First-principles data

intermetallic VIr₂Be (Fm3̄m) / r2SCAN / magnetic moment per atom 0.25 Bohr magnetons per atom
BeAg₂SiS₄ (I4̄) / r2SCAN / magnetic moment per atom 0.00 Bohr magnetons per atom